Computed values

LiBe11NbO13 (space group P3m1, no. 156)
functional: r²SCAN
B_0: 210 GPa

Ta3V5O20 (space group P4, no. 75)
functional: r²SCAN+U
remark: without LO-TO splitting
maximum zone-center phonon frequency (no LO-TO splitting): 1037 cm⁻¹

CdGa18P18S (space group P1)
functional: r²SCANh
total (electronic + ionic) dielectric constant: 11.2

InAsS3 (space group Cmc21)
functional: rev-vdW-DF2
net spin moment: 0.00 Bohr magnetons per atom

PbReO3F3 (space group R3, no. 146)
functional: a learned potential, harmonic, on a structure that the potential relaxed and DFT didn't
lowest zone-center optical phonon frequency (MLIP, imaginary shown as negative): 40 cm⁻¹
highest zone-centre mode wavenumber from an ML force field neglecting LO/TO splitting: 990 cm⁻¹
lowest phonon frequency at cell-doubling wavevectors from a machine-learning potential (negative if imaginary): 13 cm⁻¹
MLIP minimum phonon frequency ω_min (negative if imaginary, otherwise 0): 0 cm⁻¹
highest phonon wavenumber calculated with a machine-learning force field: 1002 cm⁻¹
MLIP-predicted mean phonon wavenumber: 328 cm⁻¹

Lu2Sc6MgIr9 (space group R-3, no. 148)
functional: phonons alone in r²SCAN, at 300 K
electron MFP at 300 K from r²SCAN: 80.2 nm

Sc4InSe6 (space group Cmcm, no. 63)
functional: r²SCAN
B_0: 52 GPa

Ba3Nb5O14N (space group P1, no. 1)
functional: r²SCANh
E_f: -2.99 eV per atom

Mg4BeB7 (space group P-6m2, no. 187), spin-orbit: if heavy
functional: r²SCAN with the coupling to phonons
Sommerfeld constant from r2SCAN with any spin-orbit coupling correction included: 13.91 mJ/(mol K²)

BaAgCuSiTe4 (space group Cc, no. 9)
functional: Boltzmann equation in the hybrid HSE06
relative coherence contribution to the lattice thermal conductivity at 300 K (HSE06): 20 %
lattice thermal conductivity anisotropy ratio κ_max/κ_min at 300 K (BTE, HSE06): 1.38
lowest directional lattice thermal conductivity at 300 K from the Boltzmann transport equation with HSE06: 0.58 W/mK
mean phonon Γ/ω (HSE06, 300 K): 4.7 %
direction-averaged lattice thermal conductivity κ_lat at 300 K from the HSE06 phonon BTE: 0.70 W/mK

olivine-type Mn2SiS4 (space group Pnma, no. 62)
functional: r²SCAN
theoretical minimum direct band gap: 1.43 eV

Au3SbS3 (10-11) (space group R3c, no. 161)
functional: r²SCAN
remark: perhaps lowered by a distortion
surface energy: 0.44 J/m²

MgIrH2 (space group P4/mmm, no. 123)
functional: GGA-PBEsol
net spin moment: 0.00 Bohr magnetons per atom

Sc3Ge2SbTe8 (space group Cm)
functional: r²SCAN
high-frequency dielectric constant: 16.78

V4CAs3 (space group P6_3/mmc, no. 194)
functional: GGA-PBEsol
net spin moment: 0.00 Bohr magnetons per atom

Y2WN4 (space group Pnma, no. 62)
functional: first-order quasi-harmonic phonons in HSE06 (with r²SCAN's k-mesh correction)
HSE06 volume at 300 K including vibrational effects: 15.46 Å³ per atom
absolute ratio of negative- to positive-Grüneisen mode contributions to thermal expansion at 300 K (HSE06): 1 %

body-centered tetragonal ZnO
functional: TASK
theoretical bandgap energy: 2.09 eV
lab value: ZnO (phase not stated): band gap 3.2 eV (probably optical gap)

LaScNi2Bi2 (space group P-4m2, no. 115), temperature: 300, bands: hse06, doping: 20
functional: Boltzmann transport at a constant relaxation time (r²SCAN's bands fitted to HSE06's, with spin-orbit coupling)
Seebeck coefficient at 300 K and a hole concentration of 10²⁰ cm⁻³ in the constant relaxation time approximation: 74 μV/K
transport effective mass of holes for p = 10²⁰ cm⁻³ at 300 K: 0.40 m0
p-type Fermi surface complexity factor N_v*K* at 10²⁰ cm⁻³ and 300 K: 1.6
maximum p-type power factor at 300 K (τ = 10 fs): 4.7 μW/(cm K²)
maximum p-type power factor along the best axis at 300 K (τ = 10 fs): 4.7 μW/(cm K²)
best-to-worst-axis S²σ ratio at 300 K, at the hole concentration that maximizes the best-axis S²σ: 1.0

PrFeO4 (space group P2_1/c, no. 14), double counting: following, bands: pbesol, kelvin: 600, wavelength: 633
functional: PBEsol+DMFT at 600 K with no U on the anions
remark: 4f levels left out
PM-phase bandgap E_g in the DMFT calculation of optical spectra: 0.3 eV
reflectivity at 633 nm (DMFT): 30 %
DMFT absorption coefficient at 633 nm: 19.3 per μm
photon energy at α = 5 × 10⁴ cm⁻¹ for an insulator in DMFT: 0.9 eV
solar absorptance α_s of the 200 nm insulating film (DMFT): 87 %

Lu3YC3 (space group R3c, no. 161)
functional: HSE
theoretical bandgap energy: 1.18 eV

NbTe3Br (space group C2/c)
functional: HSE
theoretical bandgap energy: 1.12 eV

ordered BeSn0.5Ge0.5P2 (space group P222_1, no. 17)
functional: HSE
theoretical minimum direct band gap: 1.59 eV

MgNb2O4 (space group Pnnm, no. 58)
functional: HSE06, of the electrons alone, at long wavelengths
optical anisotropy Δn: 1.370
refraction index: 2.843

Ni2InGa (space group Pmm2)
functional: r²SCAN
density ρ: 8.06 g/cm^3
energy relative to the most stable decomposition products: 47 meV per atom
atomization energy per atom: 3.89 eV per atom
N(E_F): 0.37 per eV per atom

ZnBe2N2 (101) (space group Cmc2_1, no. 36)
functional: r²SCAN
remark: may be polar
surface energy: 1.21 J/m²

CuZn2AlSe4 (space group I-42m), carriers: electrons
functional: PBEsol, with the gap widened to HSE06's
electronic dielectric constant with a scissor shift to the HSE06 band gap: 6.3
ε_static (E_g widened to the HSE06 value): 8.9

InBr3 (space group P-3)
functional: HSE
theoretical bandgap energy: 2.51 eV

AlSi7C8 (space group F-43m, no. 216)
functional: r²SCAN
reflectance difference between polarizations at 633 nm: 0 points
mean imaginary relative permittivity ε″ due to interband transitions in the 800–2500 nm range: 5.6
mean absorption cross section per unit volume of a small sphere in water at wavelengths from 700 to 1350 nm: 21.4 μm² per μm³
mean absorption cross section per unit volume of a small sphere in water at wavelengths from 400 to 700 nm: 1.5 μm² per μm³

TaIr3B4 (space group P6_3/m, no. 176)
functional: r²SCAN
E_f: -0.33 eV per atom

La3Sc2Ga3O12 (100) (space group Ia-3d, no. 230)
functional: r²SCAN
remark: may be polar
surface energy: 1.53 J/m²

ordered ZnGeSb1.5As0.5 (space group C2, no. 5)
functional: r²SCAN
E_f: -0.09 eV per atom

monoclinic LiVO3
functional: r²SCAN
cell volume per atom: 11.6 Å³ per atom